DFT results

(1 9 1)-oriented ZrGa$_{2}$Ge surface (space group Cmcm) by r²SCAN => surface formation energy 1.30 J m⁻²
Ag$_{4}$SCl$_{2}$ (space group Fd-3m) by r²SCAN+rVV10 => net magnetic moment μ 0.00 μB/atom
La$_{2}$OTe$_{2}$ (space group C2/m) by r²SCAN => ρ$_{calc}$ 5.98 g/cm³, energy relative to competing phases 88 meV/atom, cohesive energy per atom 5.55 eV/atom
WTe$_{2}$ (space group R3m) by r²SCAN+D4 => E$_{f}$ -0.08 eV/atom; vs experimental value: WTe2 (Pmn21): formation enthalpy = -38 kJ/mol (single crystal, 298.15 K, fluorine combustion calorimetry)